Computed values

Crystal & Space group & System & Functional & Work function [eV] \\
\hline
Mn-Au compound MnAu$_{5}$ & Pmmn, no. 59 & (101) surface plane & r2SCAN & 4.63 \\
Hf-Ru-Ga compound HfRuGa & P$\bar{6}$2m, no. 189 & (30$\bar{3}$2) surface plane & r2SCAN & 4.18 \\